Calculated properties

Calculations on Ru3CoNiAl5 [P4mm] (at 12 GPa) with HSE06 yield a density of states within about 0.2 eV of the Fermi level of 0.286 states/eV per atom.
With PBEsol, we obtain for NiAgCu2 [No. 10] (+2% biaxial strain parallel to (100), zero out-of-plane strain) a density of states within about 0.2 eV of the Fermi level of 0.524 states/eV per atom, a mean Fermi velocity of 4.977 10⁵ m/s, an energy relative to the unstrained cell of 10.47 meV/atom and a mean in-plane stress, positive in tension of 6.644 GPa.
With r2SCAN+rVV10, we obtain for PdAu [No. 166] ((11-20) plane strained biaxially by +3%) a density of states within about 0.2 eV of the Fermi level of 0.633 states/eV per atom and a mean Fermi velocity of 5.235 10⁵ m/s.
Calculations on Mo5Cr [C2/m] with SCAN yield a density of states within about 0.2 eV of the Fermi level of 0.564 states/eV per atom.
Calculations on YRh2P2 [No. 129] (-2% strain applied along the [001] axis) with LDA yield a density of states within about 0.2 eV of the Fermi level of 0.549 states/eV per atom.
Calculations on Zr3W2 [No. 139] ([001] axis strained by +1.6%, remaining dimensions unchanged) with HSE03 yield a density of states within about 0.2 eV of the Fermi level of 1.022 states/eV per atom, an energy relative to the unstrained cell of 1.792 meV/atom and a uniaxial stress, positive in tension of 1.923 GPa.
Calculations on TaCo2 [Fd-3m] with optB86b-vdW yield a density of states within about 0.2 eV of the Fermi level of 1.470 states/eV per atom, a spin polarisation near the Fermi level of -11.67 % and a largest spin moment on one atom of 0.234 μB.
Calculations on Co2C [No. 58] (-0.75% strain applied along the [100] axis) with PBEsol (remark: doubtful: the average over energy may be far from the value at the Fermi level itself, and can even change the other way) yield a density of states within about 0.2 eV of the Fermi level of 0.904 states/eV per atom.